Calculated properties

alpha-TiCl3 [R-3] | PBE+D3(BJ) | a-axis lattice constant 5.940 Å | c-axis length 17.45 Å | crystal density 2.882 g/cc | mean distance to the closest neighbouring atom 2.411 Å | average interlayer spacing 5.816 Å; vs observed: a = 6.16 Å (α, X-ray diffraction), density = 2.71 g/cm³ (α, X-ray diffraction)
SiO2 [P6322] | r2SCAN+rVV10 | hole effective mass mh* harmonically averaged over directions 1.721 m0
GaBi, thin film exposing the (110) face, about 9 Å thick | GGA-PBEsol (remark: doubtful: the gap is so narrow that the bands may be crossed or inverted) | calculated band gap 0.07 eV
Mg2Zn2S3Se [P3m1], (11-20) surface, 3.9 Å film | optB88-vdW (remark: doubtful: it includes the strain energy of another functional's geometry) | surface energy γ 0.59 J/m^2
ordered GeS0.25Te0.75 [Pm], neutral missing Ge atom (VGe) (site 3 of 4), 32-atom cell, from the pure elements | GGA-PBE | defect formation energy 0.82 eV
rutile VO2 [P42/mnm], (100) surface, 6.8 Å film | GGA-PBE | E_vac − EF 5.63 eV; vs observed: VO2 (P21/c): work function = 4.81 eV
ZnPb3O4 [P4mm], In substituting for Pb (site 3 of 3), 8.33% In | PBEsol+D3 | total spin magnetic moment of the cell 0.999 Bohr magnetons | maximum local spin moment 0.171 Bohr magnetons
Ni3Al [Fm-3m] | LDA | calculated band gap 0.00 eV; vs observed: Ni3Al (Cu3Au type, Pm-3m): band gap = 0 eV (a metal, no gap)
half-Heusler TiCoSb [F-43m], Pb substituting for Sb, 1 in 8 | GGA-PBEsol | calculated largest energy gap near the Fermi level 0.947 eV | calculated energy gap between occupied and unoccupied states 0.000 eV
Zr3Ta3Al2C4 [P-3m1], neutral missing Al atom (VAl), 36-atom cell | r²SCAN | mean outward relaxation of the nearest neighbours around the defect -0.007 Å | greatest distance moved by any host atom 0.070 Å
AlInGa4N6 [Cm] | GFN1-xTB (tight binding) | G_VRH 45.58 GPa | Young's modulus E in the Hill approximation 117.9 GPa | highest Gamma-point phonon wavenumber of the calculated cell 491.1 cm⁻¹
GaAs [P-3m1], Sn-on-Ga substitution (SnGa), 1 in 18 | GGA-PBE | substitutional energy 0.11 eV
ordered CdS0.75Se0.25 [P3m1], neutral Cu at an interstitial site (Cu_i), 32-atom cell, from the pure elements | GGA-PBEsol | defect formation energy 1.81 eV
CoNiSi4 [Pmmn] | r²SCAN | mean density of states in a window of roughly ±0.4 eV centred on EF 0.172 states/eV per atom
RuPdSi4 [R-3m], neutral missing Ru atom (VRu), 24-atom cell | GGA-PBE | mean density of states in a window of roughly ±0.4 eV centred on EF 0.354 states/eV per atom
WAl4 [I4/m] | PW91 | mean density of states in a window of roughly ±0.4 eV centred on EF 0.459 states/eV per atom